First-principles data

PBE0-D3(BJ)/SMD//B3LYP-D4 with 12 explicit outer waters predicts that [Ga(H2O)6]³⁺(aq) + C2H3N4⁻(aq) ⇌ [Ga(C2H4N4)(OH)(H2O)4]²⁺(aq) + H2O (ligand, in any protonation state: 3-amino-1,2,4-triazole) (remark: the same calculation in ωB97M-V/SMD missed its lab check; the method's mean absolute error on like measurements is 2.2 log units) has a log10 of the stability constant at 25 °C of 11.9.
ωB97M-V/C-PCM//B3LYP-D4 with no outer waters predicts that [Pb(H2O)6]²⁺ + H2PO4⁻ = [Pb(H2PO4)(H2O)4]⁺ + 2 H2O (aqueous) (ligand, in any protonation state: phosphate) (remark: the same calculation in ωB97M-V/SMD missed its lab check) has a log10 of the stability constant at 25 °C of 9.8.
PBE0-D3(BJ)/SMD//B3LYP-D4 with 12 explicit outer waters predicts that the aqueous equilibrium [Ru(H2O)6]³⁺ + C6H4NO2⁻ ⇌ [Ru(C6H4NO2)(H2O)4]²⁺ + 2 H2O (ligand, in any protonation state: picolinate) (remark: the same calculation in ωB97M-V/SMD missed its lab check; the method's mean absolute error on like measurements is 2.2 log units) has a log10 of the stability constant at 25 °C of 16.9.
DLPNO-CCSD(T)/CBS//B3LYP-D4 plus ωB97M-V/SMD solvation with no outer waters predicts that the formation of [Al(C2H3O2)2(H2O)4]⁺ from [Al(C2H3O2)(H2O)5]²⁺ and C2H3O2⁻ with release of H2O in aqueous solution (ligand, in any protonation state: acetate) (remark: the same calculation in ωB97M-V/SMD missed its lab check; the method's mean absolute error on like measurements is 9.5 log units) has a log10 of the stability constant at 25 °C of 11.0.
r2SCAN-D4/SMD//B3LYP-D4 with 12 explicit outer waters gives the solution-phase binding step F⁻ + [CdF3(H2O)3]⁻ ⇄ [CdF4(H2O)2]²⁻ + H2O (solvent: water) (remark: the same calculation in ωB97M-V/SMD missed its lab check; the method's mean absolute error on like measurements is 1.9 log units) a log10 of the stability constant at 25 °C of -3.1.
LC-ωPBE-D3(BJ)/SMD//B3LYP-D4 with no outer waters gives the aqueous equilibrium [Sc(H2O)7]³⁺ + C2H4O7P2⁴⁻ ⇌ [Sc(C2H5O7P2)(OH)(H2O)3]⁻ + 3 H2O (ligand, in any protonation state: 1-hydroxyethane-1,1-diphosphonate) (remark: the same calculation in ωB97M-V/SMD missed its lab check; the method's mean absolute error on like measurements is 8.8 log units) a log10 of the stability constant at 25 °C of 49.5.
r2SCAN-D4/SMD//B3LYP-D4 with 12 explicit outer waters gives the aqueous-phase ligand exchange [Cu(H3SiO4)(H2O)5]⁺ + H3SiO4⁻ → [Cu(H3SiO4)2(H2O)3] + 2 H2O (ligand, in any protonation state: silicate) (remark: the same calculation in ωB97M-V/SMD missed its lab check; the method's mean absolute error on like measurements is 1.9 log units) a log10 of the stability constant at 25 °C of 1.3.
LC-ωPBE-D3(BJ)/SMD//B3LYP-D4 with no outer waters predicts that [VF5(H2O)]²⁻(aq) + F⁻(aq) ⇌ [VF6]³⁻(aq) + H2O (remark: the same calculation in ωB97M-V/SMD missed its lab check; the method's mean absolute error on like measurements is 8.8 log units) has a log10 of the stability constant at 25 °C of 5.2.
r2SCAN-D4/SMD//B3LYP-D4 with 12 explicit outer waters gives [Ca(H2O)8]²⁺ + C2O4²⁻ = [Ca(C2O4)(H2O)6] + 2 H2O (aqueous) (ligand, in any protonation state: oxalate) (remark: the same calculation in ωB97M-V/SMD missed its lab check; the method's mean absolute error on like measurements is 1.9 log units) a log10 of the stability constant at 25 °C of 5.1.
r2SCAN-D4/SMD//B3LYP-D4 with 12 explicit outer waters predicts that the aqueous equilibrium [Ce(H2O)9]⁴⁺ + C2O4²⁻ ⇌ [Ce(C2O4)(H2O)6]²⁺ + 3 H2O (ligand, in any protonation state: oxalate) (remark: the same calculation in ωB97M-V/SMD missed its lab check; the method's mean absolute error on like measurements is 1.9 log units) has a log10 of the stability constant at 25 °C of 15.7.
ωB97M-V/C-PCM//B3LYP-D4 with no outer waters predicts that the aqueous equilibrium [Ru(SO4)(H2O)5]⁺ + SO4²⁻ ⇌ [Ru(SO4)2(H2O)4]⁻ + H2O (ligand, in any protonation state: sulfate) (remark: the same calculation in ωB97M-V/SMD missed its lab check) has a log10 of the stability constant at 25 °C of 23.1.
DLPNO-CCSD(T)/CBS//B3LYP-D4 plus ωB97M-V/SMD solvation with no outer waters gives the aqueous equilibrium [NbF6]⁻ + F⁻ ⇌ [NbF7]²⁻ (remark: the same calculation in ωB97M-V/SMD missed its lab check; the method's mean absolute error on like measurements is 9.5 log units) a log10 of the stability constant at 25 °C of 7.8.
ωB97M-V/C-PCM//B3LYP-D4 with no outer waters predicts that the formation of [Ce(C2H3O2)2(H2O)6]⁺ from [Ce(C2H3O2)(H2O)7]²⁺ and C2H3O2⁻ with release of H2O in aqueous solution (ligand, in any protonation state: acetate) (remark: the same calculation in ωB97M-V/SMD missed its lab check) has a log10 of the stability constant at 25 °C of 12.4.
r2SCAN-D4/SMD//B3LYP-D4 with 12 explicit outer waters gives [Cu(H2O)6]²⁺ + C2H3O3⁻ = [Cu(C2H3O3)(H2O)4]⁺ + 2 H2O (aqueous) (ligand, in any protonation state: glycolate) (remark: the same calculation in ωB97M-V/SMD missed its lab check; the method's mean absolute error on like measurements is 1.9 log units) a log10 of the stability constant at 25 °C of 8.4.
PBE0-D3(BJ)/SMD//B3LYP-D4 with no outer waters gives the aqueous complexation reaction [Fe(H2O)6]³⁺ + S2O3²⁻ = [Fe(S2O3)(H2O)5]⁺ + H2O (ligand, in any protonation state: thiosulfate) (remark: the same calculation in ωB97M-V/SMD missed its lab check; the method's mean absolute error on like measurements is 8.8 log units) a log10 of the stability constant at 25 °C of 22.7.
ωB97M-V/SMD//B3LYP-D4 with no outer waters predicts that the aqueous equilibrium [Ce(H2O)8]³⁺ + NH3 ⇌ [Ce(NH3)(H2O)8]³⁺ (remark: this method missed its lab check; the method's mean absolute error on like measurements is 8.1 log units) has a log10 of the stability constant at 25 °C of 0.1 and a standard free energy of reaction (ΔG°_r, 25 °C) of -0.7 kJ/mol.
PBE0-D3(BJ)/SMD//B3LYP-D4 with no outer waters gives the reaction [Hg(H2O)6]²⁺ + NH2OH ⇌ [Hg(NH2OH)(H2O)5]²⁺ + H2O in aqueous solution (ligand, in any protonation state: hydroxylamine) (remark: the same calculation in ωB97M-V/SMD missed its lab check; the method's mean absolute error on like measurements is 8.8 log units) a log10 of the stability constant at 25 °C of 7.2.
ωB97M-V/C-PCM//B3LYP-D4 with no outer waters gives the aqueous equilibrium [Co(H2O)6]²⁺ + C2H3N ⇌ [Co(C2H3N)(H2O)5]²⁺ + H2O (ligand, in any protonation state: acetonitrile) (remark: the same calculation in ωB97M-V/SMD missed its lab check) a log10 of the stability constant at 25 °C of -0.6.
PBE0-D3(BJ)/SMD//B3LYP-D4 with no outer waters gives [Ni(H2O)6]²⁺ + C6H5O3⁻ = [Ni(C6H5O3)(H2O)4]⁺ + 2 H2O (aqueous) (ligand, in any protonation state: maltolate) (remark: the same calculation in ωB97M-V/SMD missed its lab check; the method's mean absolute error on like measurements is 8.8 log units) a log10 of the stability constant at 25 °C of 15.9.
PBE0-D3(BJ)/SMD//B3LYP-D4 with 12 explicit outer waters predicts that the aqueous equilibrium [HfF6]²⁻ + F⁻ ⇌ [HfF7]³⁻ (remark: the same calculation in ωB97M-V/SMD missed its lab check; the method's mean absolute error on like measurements is 2.2 log units) has a log10 of the stability constant at 25 °C of -5.4.
r2SCAN-D4/SMD//B3LYP-D4 with 12 explicit outer waters predicts that the aqueous equilibrium [Cu(H2O)6]²⁺ + C10H12N2O8⁴⁻ ⇌ [Cu(C10H12N2O8)]²⁻ + 6 H2O (ligand, in any protonation state: ethylenediaminetetraacetate) (remark: the same calculation in ωB97M-V/SMD missed its lab check; the method's mean absolute error on like measurements is 1.9 log units) has a log10 of the stability constant at 25 °C of 35.2.
ωB97M-V/SMD//B3LYP-D4 with 12 explicit outer waters plus a DLPNO-CCSD(T) correction found without them gives [In(H2O)6]³⁺(aq) + Cl⁻(aq) ⇌ [InCl(H2O)5]²⁺(aq) + H2O (remark: the same calculation in ωB97M-V/SMD missed its lab check; the method's mean absolute error on like measurements is 2.3 log units) a log10 of the stability constant at 25 °C of 3.2.
r2SCAN-D4/SMD//B3LYP-D4 with no outer waters predicts that [Zn(H2O)6]²⁺ + C2O4²⁻ = [Zn(C2O4)(H2O)4] + 2 H2O (aqueous) (ligand, in any protonation state: oxalate) (remark: the same calculation in ωB97M-V/SMD missed its lab check; the method's mean absolute error on like measurements is 8.8 log units) has a log10 of the stability constant at 25 °C of 13.2.
PBE0-D3(BJ)/SMD//B3LYP-D4 with no outer waters predicts that the aqueous equilibrium [YF(H2O)7]²⁺ + F⁻ ⇌ [YF2(H2O)6]⁺ + H2O (remark: the same calculation in ωB97M-V/SMD missed its lab check; the method's mean absolute error on like measurements is 8.8 log units) has a log10 of the stability constant at 25 °C of 15.5.
PBE0-D3(BJ)/SMD//B3LYP-D4 with no outer waters predicts that [PbCl2(H2O)] + Cl⁻ = [PbCl3]⁻ + H2O in water (remark: the same calculation in ωB97M-V/SMD missed its lab check; the method's mean absolute error on like measurements is 8.8 log units) has a log10 of the stability constant at 25 °C of 7.5.
ωB97M-V/SMD//B3LYP-D4 with 12 explicit outer waters gives [Fe(H2O)6]³⁺(aq) + NO3⁻(aq) ⇌ [Fe(NO3)(H2O)5]²⁺(aq) + H2O (ligand, in any protonation state: nitrate) (remark: this method missed its lab check; the method's mean absolute error on like measurements is 1.8 log units) a log10 of the stability constant at 25 °C of -0.3 and a standard free energy of reaction (ΔG°_r, 25 °C) of 2.0 kJ/mol.
ωB97M-V/C-PCM//B3LYP-D4 with no outer waters gives the aqueous equilibrium [LaF2(H2O)6]⁺ + F⁻ ⇌ [LaF3(H2O)5] + H2O (remark: the same calculation in ωB97M-V/SMD missed its lab check) a log10 of the stability constant at 25 °C of 10.0.
ωB97M-V/C-PCM//B3LYP-D4 with no outer waters predicts that the aqueous equilibrium [AuI2]⁻ + I⁻ ⇌ [AuI3]²⁻ (remark: the same calculation in ωB97M-V/SMD missed its lab check) has a log10 of the stability constant at 25 °C of -4.7.
r2SCAN-D4/SMD//B3LYP-D4 with 12 explicit outer waters predicts that [Zn(H2O)6]²⁺ + C2H3O3⁻ = [Zn(C2H3O3)(H2O)4]⁺ + 2 H2O (aqueous) (ligand, in any protonation state: glycolate) (remark: the same calculation in ωB97M-V/SMD missed its lab check; the method's mean absolute error on like measurements is 1.9 log units) has a log10 of the stability constant at 25 °C of 6.6.
LC-ωPBE-D3(BJ)/SMD//B3LYP-D4 with no outer waters gives [IrCl5(H2O)]²⁻(aq) + Cl⁻(aq) ⇌ [IrCl6]³⁻(aq) + H2O (remark: the same calculation in ωB97M-V/SMD missed its lab check; the method's mean absolute error on like measurements is 8.8 log units) a log10 of the stability constant at 25 °C of -0.8.
r2SCAN-D4/SMD//B3LYP-D4 with no outer waters predicts that the aqueous-phase ligand exchange equilibrium [Ru(H2O)6]³⁺ + C3H4N2 ⇄ [Ru(C3H4N2)(H2O)5]³⁺ + H2O (ligand, in any protonation state: imidazole) (remark: the same calculation in ωB97M-V/SMD missed its lab check; the method's mean absolute error on like measurements is 8.8 log units) has a log10 of the stability constant at 25 °C of 12.7.
PBE0-D3(BJ)/SMD//B3LYP-D4 with 12 explicit outer waters gives the aqueous-phase equilibrium with reactants [Cu(H2O)4]⁺ + C2H3N3 and products [Cu(C2H3N3)(H2O)2]⁺ + 2 H2O (ligand, in any protonation state: 1,2,3-triazole) (remark: the same calculation in ωB97M-V/SMD missed its lab check; the method's mean absolute error on like measurements is 2.2 log units) a log10 of the stability constant at 25 °C of 5.2.